Calculated properties

HSE06 run on rhombohedral CdMgSn₂O₆ (R3), -2.4% (11-20) biaxial strain (remark: doubtful: it includes the strain energy of another functional's geometry) finished: strain energy E_s = -0.131 meV atom⁻¹